First-principles data

According to r²SCAN+rVV10, the reaction Ti-O + H2 → Ti-H + H-O of one molecule with one Ti-O bond in non-crystalline TiO2 (at one 1.82 Å bond picked for a low product, with the attacked Ti bonded to 5 O, and the leaving O to 2 Ti at an angle of 146° to the bond, at the transition state) (remark: a learned potential made the glass; other bonds change too; reducing the cations instead may be far more favourable; the attacked bond doesn't fully break) has a Bader charge of the attacked Ti of 2.25 e, a Bader charge of the leaving O of -1.13 e, a Bader charge of the molecule's attacking H of -0.40 e and a Bader charge of the transferred H of 0.40 e.